Computed values

PET-OMat-S (machine-learned potential) gives HfZrZnN (space group C2/m) a ΔH<sub>f</sub> of -1.0 eV per atom.
PET-MAD-S 1.6 (machine-learned potential) predicts that In<sub>2</sub>TeS (space group Pmn2<sub>1</sub>) (remark: doubtful: it relaxed to a cell whose proportions differ from the given one's by over 8%) has a ΔH<sub>f</sub> of -0.5 eV per atom.
HSE06 gives Hf<sub>3</sub>In (space group Pm-3n) a ΔH<sub>f</sub> of -0.1 eV per atom.
r2SCAN+D3(BJ)-ATM gives NaLiTiTeO<sub>6</sub> (space group R3) a ΔH<sub>f</sub> of -2.2 eV per atom.
r2SCAN+D3(BJ) predicts that MgSrPdAg (space group R3m) has a ΔH<sub>f</sub> of -0.4 eV per atom.
SCAN+rVV10 predicts that VHfS<sub>3</sub>Se (space group P3m1) has a ΔH<sub>f</sub> of -1.3 eV per atom.
PBEsol predicts that Sc6Co4NiPd (space group I4/mmm) has a ΔH<sub>f</sub> of -0.5 eV per atom.
PBEsol gives Cu3Y3SeS5 (space group P31m) a ΔH<sub>f</sub> of -1.1 eV per atom.
PBEsol gives Ta<sub>2</sub>Pb (space group Cmcm) a ΔH<sub>f</sub> of 0.3 eV per atom.
PBEsol gives ScNaTe<sub>2</sub> (space group P-3m1) a ΔH<sub>f</sub> of -1.2 eV per atom.
r2SCAN gives Ga<sub>5</sub>PBi<sub>2</sub>Sb<sub>2</sub> (space group R3m) a ΔH<sub>f</sub> of -0.1 eV per atom.
r2SCAN gives CdHg<sub>2</sub>Zn<sub>2</sub>Se<sub>5</sub> (space group R3m) a ΔH<sub>f</sub> of -0.6 eV per atom.
LDA gives Ru<sub>2</sub>PtPd (space group P4/mmm) a ΔH<sub>f</sub> of 0.2 eV per atom.
HSE06 predicts that Tl<sub>2</sub>ZnSiTe<sub>4</sub> (space group I-42m) has a ΔH<sub>f</sub> of -0.4 eV per atom.
PET-MAD-S 1.6 (machine-learned potential) gives Sr2AuN (space group R3m, no. 160) a ΔH<sub>f</sub> of -0.7 eV per atom.
r2SCAN predicts that V2Ag3 (space group I4/mmm) has a ΔH<sub>f</sub> of 0.4 eV per atom.
r2SCAN gives Pb<sub>2</sub>CaSbBr<sub>2</sub>Cl (space group P4/mmm) a ΔH<sub>f</sub> of -1.2 eV per atom.
BEEF-vdW predicts that SbInTe2 (space group R-3m) has a ΔH<sub>f</sub> of -0.2 eV per atom.
PBEsol predicts that ZnZrO<sub>3</sub> (space group R-3) has a ΔH<sub>f</sub> of -2.6 eV per atom.
PET-OMAD-S (machine-learned potential) gives AgIn<sub>2</sub>SbTe<sub>2</sub> (space group I-4m2) a ΔH<sub>f</sub> of -0.2 eV per atom.
r2SCAN predicts that Cd<sub>2</sub>Y<sub>6</sub>Ga<sub>3</sub>Si (space group I4mm) has a ΔH<sub>f</sub> of -0.6 eV per atom.
MACE-MPA-0 (machine-learned potential) predicts that Zr2Cu2GaAl (space group P-6m2) has a ΔH<sub>f</sub> of -0.4 eV per atom.
PBEsol predicts that Ta<sub>2</sub>V<sub>2</sub>WMo (space group P4mm) has a ΔH<sub>f</sub> of -0.1 eV per atom.
SCAN gives MgSc<sub>2</sub>CAs (space group P4/mmm) (remark: doubtful: it includes the strain energy of another functional's geometry) a ΔH<sub>f</sub> of -0.8 eV per atom.
r2SCAN gives GdCoSi (space group P4/nmm) a ΔH<sub>f</sub> of -0.7 eV per atom.
vdW-DF-cx predicts that Pd<sub>5</sub>Pt<sub>3</sub>Si<sub>4</sub> (space group I-42m) (remark: doubtful: it includes the strain energy of another functional's geometry) has a ΔH<sub>f</sub> of -0.7 eV per atom.
r2SCAN gives Sc2S3 (space group C2/m) a ΔH<sub>f</sub> of -2.2 eV per atom. In experiments on Sc2S3 (Fddd), the formation enthalpy is -1171.5 kJ/mol, or -2.4284 eV/atom (298 K).
HSE06 predicts that SrZnSi (space group P6<sub>3</sub>/mmc) has a ΔH<sub>f</sub> of -0.5 eV per atom.
LDA predicts that Cd<sub>3</sub>Zn<sub>2</sub>Te<sub>5</sub> (space group I-4m2) (remark: doubtful: it includes the strain energy of another functional's geometry) has a ΔH<sub>f</sub> of -0.3 eV per atom.
PBEsol gives BiInO<sub>3</sub> (space group Cm) a ΔH<sub>f</sub> of -1.4 eV per atom.
r2SCAN predicts that Cu4Zn2Si2Se5S3 (space group P1) has a ΔH<sub>f</sub> of -0.6 eV per atom.
PBEsol predicts that Ca<sub>2</sub>PtO<sub>4</sub> (space group Imma) has a ΔH<sub>f</sub> of -2.0 eV per atom.